DFT results

iron germanide (Fe₄Ge₃) (P4̄m2) by r²SCAN (remark: the magnetic order is undecided) => magnetic moment 1.51 μB per atom
Cu₅GaO₃S (Cmc2₁) by r2SCAN+rVV10 => magnetic moment 0.00 μB per atom